Calculated properties

| crystal | symmetry | case | theory | remark | result |
|---|---|---|---|---|---|
| rhombohedral InBSb₂ | No. 160 | at 2 gigapascals | r2SCAN+D3(BJ) | doubtful | density of states within about 0.2 eV of the Fermi level 0.384 states/eV per atom |
| orthorhombic TiZr₂S₆ | No. 71 | - | r2SCAN | - | density of states within about 0.2 eV of the Fermi level 0.323 states/eV per atom; spin polarisation near the Fermi level 58.89 %; largest spin moment on one atom 0.154 μB |
| AgCu2Al3 | Fmm2 | - | PBEsol | - | density of states within about 0.2 eV of the Fermi level 0.300 states/eV per atom |
| hexagonal WPb₂ | No. 180 | at 0.5 gigapascals | r2SCAN | - | density of states within about 0.2 eV of the Fermi level 0.573 states/eV per atom |
| monoclinic Zr₂NbWC₄ | No. 12 | uniaxial strain ε = +1.2% along [100] | r2SCAN | - | density of states within about 0.2 eV of the Fermi level 0.312 states/eV per atom; energy relative to the unstrained cell 2.281 meV/atom; uniaxial stress, positive in tension 5.380 GPa |
| hexagonal ZrMoN₂ | No. 187 | - | PBEsol | - | density of states within about 0.2 eV of the Fermi level 0.259 states/eV per atom; mean Fermi velocity 2.346 10⁵ m/s |
| orthorhombic La₂AuGe₃Si₃ | No. 38 | at 4 gigapascals | PBE | - | density of states within about 0.2 eV of the Fermi level 0.280 states/eV per atom |
| cubic Mo₂Co | No. 225 | at 6 gigapascals | PBEsol | - | density of states within about 0.2 eV of the Fermi level 1.200 states/eV per atom; mean Fermi velocity 3.542 10⁵ m/s |